Calculated properties

| formula | space group | case | theory | remark | result |
|---|---|---|---|---|---|
| cubic O3Sc2 | Ia-3 | hydrogen interstitial defect next to zirconium substituting for scandium (H(i)–Zr(Sc)), charge 0, C1 symmetry, local vibrational mode: the 2nd highest of 3 | PBEsol at r²SCAN's lattice | - | ω_harm (80-site cell, 1 k-point) 1238 cm^-1 |
| reactant-side complex in the gas-phase protolytic ligand exchange RuCl4 + CH3CH(CH3)OH → Ru(CH3CH(CH3)O)Cl3 + HCl | - | singlet | ωB97X-D3(BJ) | - | d(Ru–Cl) for the bond broken by the reaction 2.18 Å; Mayer bond order (MBO) of the Ru–Cl bond cleaved during the reaction 1.03; d(H–O) for the bond broken by the reaction 0.97 Å; Mayer bond order (MBO) of the H–O bond cleaved during the reaction 0.94; ruthenium–oxygen distance for the bond that the reaction forms 2.19 Å; Mayer bond order of the Ru–O bond formed in the reaction 0.28 |
| sinoite (N2OSi2) | - | chromium substituting for silicon (Cr(Si)), net spin 2 μB at charge 0 and 3 μB at charge -1 | DFT-HSE06 | - | offset ΔQ of the potential energy curve minima for charge states 0 and -1 2.00 amu^½ Å; largest atom displacement on changing charge state, 0/-1 0.32 Å |
| NbSi2 | P6_222 | gold substituting for silicon (Au(Si)), rich limits set by the pure elements or spontaneous vacancies, ignoring other compounds | optB86b-vdW on r²SCAN geometries | not checked against measurements | solution energy of Au under Nb-rich conditions, relative to bulk Au 0.78 eV; solution energy of Au under Si-rich conditions, relative to bulk Au 1.58 eV |
| Ge(100)-(2×1), with one Br on each dimer atom | - | etch step (*Ge)2(*GeBr)GeBr + H2O(g) + H2O(g) → (*Ge)2(*GeBr)Ge(OH) + HBr(g) + H2O(g) (H2O replacing Br, with a second H2O as the proton's relay), 1.28 nm² cell | r²SCAN+rVV10 | - | zero-point contribution to the pre-reaction co-adsorption energy of the two molecules 0.14 eV; zero-point correction ΔE_ZPE to the energy of reaction from isolated reactants to isolated products -0.08 eV |
| W replacing Si at the coincidence-lattice interface between Si-terminated CoSi2(111) and N-terminated TaN(0001) in the WC structure | - | substituting for Si 0.9 Å from the interface plane, one solute atom per 0.86 nm², matched at 7:12 surface cells, rotated by 10.9°, TaN strained by -2.2% and -2.2% | DFT-r2SCAN | not checked against measurements; an idealized interface, with no sites tried inside the TaN; a lower structure may exist; the clean interface may be only metastable | segregation energy relative to a substitutional site in bulk CoSi2 (negative = favorable segregation) -0.46 eV |
| the product complex of the gas-phase ligand exchange InCl3 + In(CH3)3 → In(CH3)Cl2 + In(CH3)2Cl | - | singlet | r²SCAN-D4//ωB97X-D3(BJ) | not checked against measurements | relative enthalpy ΔH at 298 K (isolated reactants taken as zero) -203.1 kJ mol⁻¹ |
| α-cristobalite SiO2(101) with 4.9 single silanols per nm² | - | reaction O-Al(OiPr)2* + H2O → O-Al(OH)(OiPr)* + iPrOH (co-reactant's ligand exchange; following O-H* + Al(OiPr)3 → O-Al(OiPr)2* + iPrOH; the grafted Al is bonded to one O and one OH of the surface), 1.63 nm² cell | HSE06-D3(BJ)//r²SCAN+rVV10 | not checked against measurements | initial-state adsorption energy ΔE_ads (negative if energetically favourable) -1.00 eV; energy of reaction ΔE_r (reactants and products both separated) 1.11 eV; energy of reaction ΔE_r at the most favourable site studied (reactants and products both separated) 0.16 eV; reaction energy from isolated reactants to adsorbed products (before desorption) -0.84 eV; desorption energy of the gaseous byproduct 1.95 eV |
| Ga-Zn-O in the amorphous phase (Ga:Zn at. ratio 1:5) | - | Zn atom (bonded to 4 O; 3.87 Å from the defect) at interstitial H (charge -1; as a hydroxyl; nearest metals Zn at 2.3 Å, Zn at 2.3 Å, Zn at 2.4 Å, Zn at 2.4 Å and Zn at 2.5 Å) | DFT-r2SCAN | not checked against measurements; a learned potential made the glass; it may ionize in a larger cell; metals trap two of the electrons, and in HSE06 such forms are almost never as stable as charge +1; includes a lasting rearrangement of the glass; without the cell's charged background, about 0.2 eV higher per unit of positive charge; with the core hole its sign may differ | initial-state ΔBE(Zn 1s) vs. the Zn mean in the defect-free film 0.13 eV; initial-state Zn 1s core-level binding energy shift relative to the same atom in the defect-free structure 0.13 eV |
| amorphous mixed oxide of indium, gallium and zinc in the atomic proportions 2:1:2 | - | O atom (bonded to 2 Ga and 1 Zn at 1.83 to 1.95 Å), defect-free, quenched sample 5 | DFT-r2SCAN | such values missed their lab check; a learned potential made the glass | ¹⁷O quadrupole coupling constant (C_Q) 3.26 MHz; EFG asymmetry parameter η 0.30 |
| In-Zn-O in the amorphous phase (In:Zn at. ratio 1:2) | - | Zn atom (neighbours O at 1.94, 1.99, 2.01 and 2.41 Å; H at 1.63 Å; nearest metal In at 2.95 Å; 1.63 Å from the defect) at an O vacancy with one H 2.6 Å away (charge -1; as H on metal; the missing O was bonded to 2 In and 1 Zn; the metals nearest to the vacant site are Zn at 1.7 Å, In at 1.7 Å, In at 1.9 Å, In at 3.2 Å and Zn at 3.7 Å) | DFT-r2SCAN | such values missed their lab check; a learned potential made the glass; metals trap two of the electrons, and in HSE06 such forms are almost never as stable as charge +1 | ⁶⁷Zn NQCC (C_Q) -8.7 MHz; EFG asymmetry parameter η 0.75 |
| gaseous Co(MeCp)(chd) | - | name: (1,3-cyclohexadiene)(methylcyclopentadienyl)cobalt | G0W0@ωB97X-D3(BJ)//ωB97X-D3(BJ) | not checked against measurements | electron binding energy of occupied level 19, numbered downward from the highest with degenerate levels taken together 16.7 eV; electron binding energy of occupied level 20, numbered downward from the highest with degenerate levels taken together 17.6 eV; electron binding energy of occupied level 21, numbered downward from the highest with degenerate levels taken together 17.9 eV; electron binding energy of occupied level 22, numbered downward from the highest with degenerate levels taken together 19.2 eV; electron binding energy of occupied level 23, numbered downward from the highest with degenerate levels taken together 19.7 eV; electron binding energy of occupied level 24, numbered downward from the highest with degenerate levels taken together 21.3 eV |
| a-SiCN:H (21 at.% H, Si46N32C26H28) | - | reaction Si-H + H2 → Si-H + H2 of one molecule with one Si-H bond, mean over 3 typical bonds | r²SCAN+rVV10 | this method missed its lab check on reaction energies; the glass is a bond-switching model; this glass's gap and easiest reactions may be those of defects; an exchange, so it measures only a rearrangement of the glass | reaction energy ΔE (from the isolated molecule and bare glass, byproduct released as gas, negative if favorable) 0.00 eV |
| V_O near the a-SiO2/1L-MoS2 interface | - | 1.8 Å into the amorphous SiO2 from interface 1 | r²SCAN+rVV10 | one site in one model; a metastable level in HSE06; includes a wider rearrangement of the stack; the same calculation in HSE06 missed its lab check | +2/+1 transition energy above the valence-band top of single-layer MoS2 0.99 eV |
| lone Co adatom on the Pd-alloyed Cu(111) surface, with Pd in 25% of top-layer sites | - | - | transition-state theory on r²SCAN+rVV10 | not checked against measurements; the added element's arrangement is assumed | rate constant k_hop(25 °C) per path, easiest direction 5.4e+09 s⁻¹; rate constant k_hop(100 °C) per path, easiest direction 1.7e+10 s⁻¹; rate constant k_hop(250 °C) per path, easiest direction 6.2e+10 s⁻¹ |
| freestanding (0001)-oriented film of wurtzite GaN (P63mc, 10 cation layers thick) | - | 2×2 cell, with 1 × (N³⁻ added on the positive face and N³⁻ taken off on the negative face) per 35 Å² cell | r²SCAN+rVV10 | not checked against measurements | relaxation of the metal-layer spacing d_1,2 compared with the bulk crystal (first layer on the positive side of the polarization) 0.5 %; relaxation of the metal-layer spacing d_2,3 compared with the bulk crystal (first layer on the positive side of the polarization) 0.0 %; relaxation of the metal-layer spacing d_3,4 compared with the bulk crystal (first layer on the positive side of the polarization) -0.2 %; relaxation of the metal-layer spacing d_4,5 compared with the bulk crystal (first layer on the positive side of the polarization) -0.2 %; relaxation of the metal-layer spacing d_5,6 compared with the bulk crystal (first layer on the positive side of the polarization) -0.2 %; relaxation of the metal-layer spacing d_6,7 compared with the bulk crystal (first layer on the positive side of the polarization) -0.2 % |